According to LDA, V7Sn (I4/mmm) has a DOS within ~0.2 eV of E$_{F}$ of 1.339 states/eV per atom.
According to r²SCAN, the (001) face of TaW$_{2}$ (#12) (18.2 Å thick film) has an average nearest-neighbor distance ⟨d$_{NN}$⟩ of 2.730 Å, a film thickness measured between the outermost atomic centers of 16.96 Å and a smallest interatomic separation of 2.682 Å.
According to HSE, the (10$\bar{1}$0) face of Ba$_{2}$MgF$_{6}$ (#164) (19.9 Å thick film) has an ionization potential of 7.3 eV.
At the rev-vdW-DF2 level, the (0001) face of Pt$_{3}$Ag$_{2}$ (#166) (11.7 Å thick film) shows a DOS within ~0.2 eV of E$_{F}$ of 0.631 states/eV per atom.